Calculated properties

We ran GGA-PBEsol on a (10-10) slab of VZr2N3 in P-3m1 (5.4 Å slab) (remark: doubtful) and found that its mean nearest-neighbour distance is 2.009 angstrom, its slab thickness between the outermost nuclei is 4.173 angstrom and its min. internuclear distance is 1.848 angstrom. When GaInNAs in P3m1 is calculated with LDA (remark: doubtful: it includes the strain energy of another functional's geometry), the E_form is -0.2 eV atom⁻¹. When the (11-20) surface of NbMoN2 in P-6m2 (4.4 Å film) is calculated with GGA-PBEsol, the work function Φ is 4.1 eV. When ordered In0.5GaAl0.5O3 in R3 is calculated with r²SCAN, the lattice parameter a is 5.070 angstrom and the lattice constant c is 13.64 angstrom. When a 2D sheet of Sn3S2Se4 in R3 (number of layers: 2) is calculated with r²SCAN (remark: doubtful), the VBM depth below vacuum is 6.5 eV. We ran r2SCAN+D3(BJ) on a 2D sheet of Sb3GaSe4Te2 in Cm (number of layers: 1) (remark: doubtful) and found that its E_vac − E_CBM is 4.5 eV. We ran PET-OMat-S (machine-learned potential) on a (111) slab of L12 NiFe3 in Pm-3m (8.0 Å slab) and found that its surface energy is 2.2 J m⁻². We ran GGA-PBE on a (110) slab of zinc-blende Si0.5Ge0.5 (H-passivated thin film, t = 7.9 Å) and found that its E_vac − E_CBM is 3.3 eV. We ran MACE-MPA-0 (machine-learned potential) on a (100) slab of MoSi2-type PdZr2 in I4/mmm (6.6 Å slab) and found that its surface energy is 1.8 J m⁻². We ran GGA-PBE on ordered Ga1.5Al0.5NP in Cm (remark: doubtful: it includes the strain energy of another functional's geometry) and found that its E_form is -0.3 eV atom⁻¹. We ran r2SCAN+rVV10 on the (110) surface of TaC in F-43m (17.0 Å film) (remark: doubtful: it includes the strain energy of another functional's geometry) and found that its surface energy is 2.6 J m⁻². As measured, TaC (phase not stated) has a mean surface energy of 1.29 J/m² (1373 K). When NiRuSi2 in P21 is calculated with GGA-PBEsol, the mean atomic volume is 12 Å3/atom. When a (110) film of BaS (about 11 Å thick, with Ca for the outermost Ba) is calculated with GGA-PBEsol, the VBM depth below vacuum is 4.5 eV. When arsenic on the phosphorus site (site 5 of 6) in AlGa3InBP6 in P1 (1/24 substitution) is calculated with r²SCAN, the lattice parameter a is 5.413 angstrom, the b lattice parameter is 6.542 angstrom, the lattice constant c is 7.604 angstrom, the avg. dopant–NN distance (4 neighbors) is 2.438 angstrom and the relative change in volume per atom is 0.442 %. When a (001) slab of ZrHf2C3 in Immm (14.7 Å slab) is calculated with GGA-PBE, the work function Φ is 3.6 eV. When Sc4AlGaN6 in C2/m is calculated with LDA (remark: doubtful: it includes the strain energy of another functional's geometry), the mixing energy relative to Sc2AlN3 and Sc2GaN3 in the Immm structure is -1.162 meV atom⁻¹. When RuNi3Si8 in Pm-3m is calculated with optB88-vdW (remark: doubtful), the density of states N(E) averaged over approximately EF ± 0.4 eV is 0.230 states/eV per atom. When a (100) film of ZrTiO4 (about 10 Å thick, with Se for the outermost O) is calculated with GGA-PBE, the E_vac − E_CBM is 4.9 eV. We ran HSE06@PBE on the (110) surface of CsRbCl2 in P4/mmm (6.7 Å film) and found that its E_vac − E_CBM is 1.0 eV. We ran GGA-PBE on Ga7AsSb6 in R3m and found that its density of states N(E) averaged over approximately EF ± 0.4 eV is 0.049 states/eV per atom. We ran GGA-PBE on Ti8Si7Ge in C2/m and found that its density of states N(E) averaged over approximately EF ± 0.4 eV is 0.591 states/eV per atom. We ran HSEsol on a neutral P-on-Al antisite (next to 4 As) in Al3InPAs3 in Amm2 (32-atom cell) and found that its calculated widest band gap in the vicinity of the Fermi level is 0.595 eV and its calculated gap between the highest occupied and lowest unoccupied levels is 0.270 eV. When IrRu in P4/mmm is calculated with GGA-PBE, the E_form is 0.0 eV atom⁻¹. When a (010) slab of ZnCd2SSe2 in Cm (8.4 Å slab) is calculated with HSE06@PBE, the VBM depth below vacuum is 6.5 eV. When a (100) slab of NiCo2Si6 in I4/mmm (5.6 Å slab) is calculated with GGA-PBEsol, the mean nearest-neighbour distance is 2.284 angstrom, the slab thickness between the outermost nuclei is 3.752 angstrom and the min. internuclear distance is 2.263 angstrom. We ran PET-OMat-S (machine-learned potential) on a (010) slab of TiSi in Cmmm (10.5 Å slab) and found that its surface energy is 1.0 J m⁻². When a neutral silver monovacancy (next to 6 Br) in Ag3IBr2 in P-3m1 (24-atom host supercell, chemical potentials taken from the elemental phases) is calculated with MACE-MPA-0 (machine-learned potential), the ΔEf is 0.0 eV. When Al2NiCo in P4/mmm is calculated with PW91, the density of states N(E) averaged over approximately EF ± 0.2 eV is 0.480 states/eV per atom, the average band velocity magnitude at EF is 4.709 10⁵ m/s, the spin polarisation near the Fermi level is 18.42 % and the maximum site-projected spin moment is 0.490 μB. We ran GGA-PBE on a (001) slab of rock-salt NaBr (15.1 Å slab) and found that its mean nearest-neighbour distance is 2.982 angstrom, its slab thickness between the outermost nuclei is 12.18 angstrom and its min. internuclear distance is 2.939 angstrom. When phosphorus on the selenium site in ordered Cd0.75Hg0.25Se0.25Te0.75 in R3m (1/4 substitution) is calculated with LDA, the calculated gap between the highest occupied and lowest unoccupied levels is 0.000 eV. When the (110) surface of NbFeZn2 in P4/mmm (7.7 Å film) is calculated with GGA-PBE (remark: doubtful: it includes the strain energy of another functional's geometry), the surface energy is 1.8 J m⁻². We ran PET-MAD-S 1.6 (machine-learned potential) on ordered AlP0.25Sb0.25As0.5 in Cm and found that its polycrystalline shear modulus in the Voigt-Reuss-Hill approximation is 37.41 GPa, its polycrystalline Young's modulus (Hill) is 94.08 GPa, its highest Gamma-point phonon wavenumber of the calculated cell is 404.8 cm⁻¹, its mixing energy relative to Al4PAs3 and Al4PSb3 in the Cm structure is 23.40 meV atom⁻¹, its Poisson's ratio from the Hill-averaged bulk and shear moduli is 0.258 and its hardness (Vickers, empirical estimate) is 5.649 GPa.